Computed values

crystal; space group; system; theory; substitutional energy [eV]
A15 V3Pd; Pm-3n; Fe substituting for Pd, 1 in 8; HSE06; 0.90
hexagonal perovskite Ba5Ta4O15; -; Re_Ta (3-fold site), 1-in-4 replacement; PBEsol; 5.39
ZnInGeAs3; Cm, monoclinic; Cu_Zn, 1-in-6 replacement; MACE-MPA-0 (machine-learned potential); 0.60
NaCl-type gallium monotelluride; -; P_Te, 1-in-16 replacement; HSE06; 0.66